{"compound": "hexagonal TiFePb", "space_group": "P63/mmc", "method": "PBEsol+SOC", "remark": "not the ground state; doubtful", "total magnetic moment per atom [Bohr magnetons per atom]": 0.34}
{"compound": "monoclinic GaTeS", "space_group": "P21/c", "method": "PBEsol+D3(BJ)", "remark": "doubtful", "DOS within ~0.4 eV of E_F [states/eV per atom]": 0.187}